Compound, System, Functional, Remark, Result
gaseous MoCp2Br2⁺, "doublet, cation of: dibromobis(cyclopentadienyl)molybdenum", ωB97X-D3(BJ), -, shortest centre–ligand Mo–C bond distance 2.314 Å; longest Mo–C distance from the central atom to a ligand 2.365 Å; center–ligand internuclear distance R(Mo–Br) 2.498 Å; angle subtended at Mo by two Br atoms 88 °; Br–Mo–Cp bond angle 106 °; Cp(centroid)–Mo–Cp(centroid) angle 135 °
amorphous 1:3:6 indium-gallium-zinc oxide, "H atom (neighbours Ga at 1.78 Å (which has 5 O); nearest O at 2.40 and 2.46 Å) with the most spin in its sphere at interstitial H (charge 0; as H on metal; nearest metals Ga at 1.8 Å, Ga at 2.5 Å, Zn at 2.7 Å, Zn at 3.1 Å and Zn at 3.3 Å)", LAK on r2SCAN geometries, a learned potential made the glass; this form is never the stable one in HSE06, isotropic hyperfine coupling a_iso(¹H) 870 MHz; principal value of A(¹H) with the smallest magnitude 866 MHz; intermediate-magnitude principal value of the ¹H hyperfine tensor 868 MHz; ¹H A-tensor principal value (largest by absolute value) 874 MHz